{"compound": "Mn at the Σ5 (001) twist grain boundary in fcc Cu", "system": "solute concentration at the boundary of 1 atom/0.64 nm²", "method": "DFT-PBEsol", "remark": "the same calculation in r2SCAN missed its lab check", "ΔE_seg for the most stable segregation site, bulk Cu substitutional reference (negative = attractive) [eV]": -0.14}